Computed values

Q: What does PBEsol give for Co$_{3}$Mn$_{5}$ in #65 (remark: doubtful)?
A: The density of states within about 0.4 eV of the Fermi level is 1.236 states/eV per atom, the spin polarisation near the Fermi level is 21.38 % and the largest spin moment on one atom is 1.578 μB.